Simulation summary

We ran RPBE on Mn_Si at the (011) twin boundary in C54 TiSi2 (one solute atom per 1.13 nm², with a the shortest axis and c the longest) (remark: not checked against measurements; the fracture surfaces are metastable) and found that its ΔW_sep per solute atom (Rice-Wang), solute at the most stable site of either fracture surface, negative for embrittlement is -0.70 eV.
We ran GGA-PBEsol on Ge at the Σ13 symmetric tilt grain boundary of bcc Mo with boundary plane (431) and tilt axis [-111] (one solute atom per 1.01 nm²) (remark: only its sign in r2SCAN was checked against measurements) and found that its ΔW_sep per solute atom (Rice-Wang), solute at the most stable site of either fracture surface, negative for embrittlement is -1.32 eV.
We ran GGA-PBEsol on Sn solute at the (10-12)[1-210] symmetrical tilt grain boundary in hcp Ru (one solute atom per 0.69 nm²) (remark: only its sign in r2SCAN was checked against measurements) and found that its ΔW_sep per solute atom (Rice-Wang), as-cleaved solute site, negative for embrittlement is -0.95 eV.
We ran r²SCAN on substitutional Si on the Ni sublattice at the Σ7 (321)/[-111] STGB in CsCl-type NiAl (one solute atom per 0.92 nm²) (remark: not checked against measurements) and found that its ΔW_sep per solute atom (Rice-Wang), solute at the most stable site of either fracture surface, negative for embrittlement is -0.54 eV, its areal change in separation energy caused by the solute, for the most favorable site on either fracture surface is -0.09 J/m² and its free-surface segregation energy ΔE_seg^FS in NiAl, relative to the solute on a substitutional bulk site, for the most stable site on either fracture surface (negative = segregation favored) is -1.87 eV.
We ran r²SCAN on Cl substituting for Co at the coincidence interface of Si-terminated CoSi2(111) with Ti(0001) (one solute atom per 0.86 nm², matched at 7:12 surface cells, rotated by 10.9°, Ti strained by -2.2% and -2.2%) (remark: this method missed its lab check; an idealized interface, with no sites tried inside the Ti; the partner has distorted; the fracture surfaces are metastable; a lower, rearranged form isn't counted; the host has moments that may be an artifact; the interface was relaxed in a higher electronic state; the conductor would break within itself first) and found that its Rice-Wang change in work of separation per solute atom, solute on the CoSi2 fracture surface (negative if embrittling) is -3.45 eV and its ΔW_sep (solute on the CoSi2 fracture surface) is -0.65 J/m².
When interstitial F at the metastable form of the coincidence interface of Al-terminated θ-CuAl2(001) with N-terminated WC-type TaN(0001) (one solute atom per 1.08 nm², matched at 3:15 surface cells, rotated by 15°, TaN strained by 0.1% and -3.7%) is calculated with r²SCAN (remark: this method missed its lab check; an idealized interface, with no sites tried inside the TaN; the clean interface may be only metastable; a lower structure may exist; the fracture surfaces are metastable; a lower, rearranged form on a fracture surface isn't counted; the host has moments that may be an artifact; the conductor would break within itself first), the Rice-Wang change in work of separation per solute atom, solute on the CuAl2 fracture surface (negative if embrittling) is -0.52 eV and the ΔW_sep (solute on the CuAl2 fracture surface) is -0.08 J/m².
When S substituting for Al at the metastable form of the coincidence interface of IrAl(110) with O-terminated α-quartz SiO2(0001) (one solute atom per 1.27 nm², matched at 10:6 surface cells, rotated by 0°, SiO2 strained by 1.4% and -0.6%) is calculated with GGA-PBEsol (remark: the same calculation in r2SCAN missed its lab check; an idealized interface, with no sites tried inside the SiO2; the partner has distorted; the clean interface may be only metastable; the conductor would break within itself first; the fracture surfaces are metastable; the bare oxygen-rich face may have a lower form), the Rice-Wang change in work of separation per solute atom, solute on the IrAl fracture surface (negative if embrittling) is -2.79 eV.
We ran GGA-PBEsol on MnP-type NiSi with Sb substituted on Si sites at the (111) twin boundary (one solute atom per 1.14 nm²) (remark: not checked against measurements; the cut leaves faces that lie above the crystal's plain ones) and found that its ΔW_sep per solute atom (Rice-Wang), as-cleaved solute site, negative for embrittlement is -1.23 eV.
When Cl solute atom at the Σ3 (112) symmetric tilt grain boundary about [1-10] in fcc Rh (one solute atom per 0.71 nm²) is calculated with GGA-PBEsol (remark: only its sign in r2SCAN was checked against measurements), the ΔW_sep per solute atom (Rice-Wang), solute at the most stable site of either fracture surface, negative for embrittlement is -4.10 eV.
We ran RPBE on B-for-Si substitution at the (114)[1-10] symmetric tilt grain boundary in MoSi2 with the C11b structure (one solute atom per 0.81 nm²) (remark: not checked against measurements; the fracture surfaces are metastable) and found that its ΔW_sep per solute atom (Rice-Wang), solute at the most stable site of either fracture surface, negative for embrittlement is 0.33 eV.
When interstitial nitrogen at the coincidence boundary between IrAl(110) and the Ta-terminated (0001) surface of WC-type TaN (one solute atom per 1.14 nm², matched at 9:16 surface cells, rotated by 5.9°, TaN strained by -0.4% and -4.2%) is calculated with r²SCAN (remark: this method missed its lab check; an idealized interface, with no sites tried inside the TaN; the host has moments that may be an artifact; the conductor would break within itself first), the Rice-Wang change in work of separation per solute atom, solute on the TaN fracture surface (negative if embrittling) is -2.17 eV and the ΔW_sep (solute on the TaN fracture surface) is -0.30 J/m².
We ran r²SCAN on C segregant at the N-terminated Rh(111)/TiN(111) coincidence interface (one solute atom per 1.00 nm², matched at 16:13 surface cells, rotated by 13.9°, TiN strained by -0.4% and -0.4%) (remark: this method missed its lab check; an idealized interface, with no sites tried inside the TiN; the host has moments that may be an artifact) and found that its change in Griffith work of interfacial separation per solute atom (Rice-Wang, negative if embrittling), solute on the rhodium fracture surface is -0.66 eV and its change in the Griffith work of interfacial separation due to the solute (solute on the Rh fracture surface) is -0.11 J/m².
When S at the coincidence interface of Ir(111) with Ta-terminated WC-type TaN(0001) (one solute atom per 1.02 nm², matched at 16:13 surface cells, rotated by 13.9°, TaN strained by 2.7% and 2.7%) is calculated with GGA-PBEsol (remark: the same calculation in r2SCAN missed its lab check; an idealized interface, with no sites tried inside the TaN; the conductor would break within itself first), the Rice-Wang change in work of separation per solute atom, solute on the TaN fracture surface (negative if embrittling) is -5.30 eV.
When F at the Rh/SiO2 coincidence phase boundary, (111) plane of Rh against the O-terminated (0001) plane of α-quartz SiO2 (one solute atom per 0.81 nm², matched at 13:4 surface cells, rotated by 13.9°, SiO2 strained by -1.5% and -1.5%) is calculated with GGA-PBEsol (remark: the same calculation in r2SCAN missed its lab check; an idealized interface, with no sites tried inside the SiO2; a lower, rearranged form isn't counted; the fracture surfaces are metastable; the bare oxygen-rich face may have a lower form), the change in Griffith work of interfacial separation per solute atom (Rice-Wang, negative if embrittling), solute on the rhodium fracture surface is -2.58 eV.
When Ni at the coincidence interface of Cu(111) with β-Si3N4(0001) (one solute atom per 0.50 nm², matched at 9:1 surface cells, rotated by 0°, Si3N4 strained by -0.3% and -0.3%) is calculated with r²SCAN (remark: this method missed its lab check; an idealized interface, with no sites tried inside the Si3N4; the conductor would break within itself first; the fracture surfaces are metastable), the change in Griffith work of interfacial separation per solute atom (Rice-Wang, negative if embrittling), solute on the copper fracture surface is 0.30 eV and the change in the Griffith work of interfacial separation due to the solute (solute on the Cu fracture surface) is 0.10 J/m².
We ran r²SCAN on Co at the coincidence interface of Cu(111) with bcc Ta(110) (one solute atom per 0.78 nm², matched at 14:10 surface cells, rotated by 10.2°, Ta strained by 3.1% and -2.7%) (remark: this method missed its lab check; an idealized interface, with no sites tried inside the Ta; the conductor would break within itself first) and found that its change in Griffith work of interfacial separation per solute atom (Rice-Wang, negative if embrittling), solute on the copper fracture surface is 0.28 eV and its change in the Griffith work of interfacial separation due to the solute (solute on the Cu fracture surface) is 0.06 J/m².
We ran RPBE on C at the coherent interface of Ir(111) with Ru(0001) (one solute atom per 0.77 nm², matched at 1:1 surface cells, rotated by 0°, Ru strained by 0.5% and 0.5%) (remark: the same calculation in r2SCAN missed its lab check; an idealized interface, with no sites tried inside the Ru; the conductor would break within itself first) and found that its change in Griffith work of interfacial separation per solute atom (Rice-Wang, negative if embrittling), solute on the iridium fracture surface is -1.68 eV.
When interstitial B at the coincidence interface of B20 CoSi(001) with O-terminated α-quartz SiO2(0001) (one solute atom per 1.54 nm², matched at 8:7 surface cells, rotated by 0°, SiO2 strained by 2.9% and 1.8%) is calculated with r²SCAN (remark: this method missed its lab check; an idealized interface, with no sites tried inside the SiO2; the partner has distorted; the host has moments that may be an artifact; the interface was relaxed in a higher electronic state; the conductor would break within itself first; the fracture surfaces are metastable; the bare oxygen-rich face may have a lower form), the Rice-Wang change in work of separation per solute atom, solute on the CoSi fracture surface (negative if embrittling) is 0.10 eV and the ΔW_sep (solute on the CoSi fracture surface) is 0.01 J/m².
We ran RPBE on fcc Cu Σ7 (321)[-111] symmetrical tilt boundary containing H (one solute atom per 0.96 nm²) (remark: only its sign in r2SCAN was checked against measurements) and found that its ΔW_sep per solute atom (Rice-Wang), solute at the most stable site of either fracture surface, negative for embrittlement is -0.51 eV.
We ran GGA-PBEsol on carbon segregated at the Cu(001)∥TiN(001) coincidence interface (one solute atom per 0.83 nm², matched at 13:9 surface cells, rotated by 33.7°, TiN strained by 1.5% and 1.5%) (remark: the same calculation in r2SCAN missed its lab check; an idealized interface, with no sites tried inside the TiN) and found that its Rice-Wang change in work of separation per solute atom, solute on the TiN fracture surface (negative if embrittling) is 0.95 eV.
When the Ir(111)/double-layer graphene coincidence interface containing H (one solute atom per 0.83 nm², matched at 13:16 surface cells, rotated by 13.9°, graphene strained by -0.5% and -0.5%) is calculated with RPBE+D4 (remark: the same calculation in r2SCAN missed its lab check; an idealized interface, with no sites tried inside the graphene), the change in Griffith work of interfacial separation per solute atom (Rice-Wang, negative if embrittling), solute on the iridium fracture surface is -0.16 eV.
When B substituting for Si at the coincidence interface of tetragonal WSi2(110) with Ti-terminated TiN(111) (one solute atom per 0.71 nm², matched at 4:9 surface cells, rotated by 0.2°, TiN strained by 1.2% and 0.4%) is calculated with RPBE (remark: the same calculation in r2SCAN missed its lab check; an idealized interface, with no sites tried inside the TiN; the conductor would break within itself first), the Rice-Wang change in work of separation per solute atom, solute on the WSi2 fracture surface (negative if embrittling) is 0.71 eV.
We ran r²SCAN on Ta substituting for Al at the Σ3 (112)[1-10] symmetric tilt grain boundary in RuAl with the CsCl structure (one solute atom per 0.87 nm²) (remark: not checked against measurements; the host has moments that may be an artifact) and found that its ΔW_sep per solute atom (Rice-Wang), as-cleaved solute site, negative for embrittlement is 0.89 eV, its segregation-induced change in ideal work of fracture per unit area, solute staying at its as-cleaved site is 0.16 J/m² and its free-surface segregation energy ΔE_seg^FS in RuAl, relative to the solute on a substitutional bulk site, with the solute where cleavage leaves it (negative = segregation favored) is 0.76 eV.
When Ta at the Mo(110)/TiN(111) coincidence interface with N-terminated TiN (one solute atom per 0.98 nm², matched at 14:13 surface cells, rotated by 0.8°, TiN strained by 0.2% and -2.7%) is calculated with RPBE (remark: the same calculation in r2SCAN missed its lab check; an idealized interface, with no sites tried inside the TiN; the fracture surfaces are metastable), the Rice-Wang change in work of separation per solute atom, solute on the TiN fracture surface (negative if embrittling) is -1.34 eV.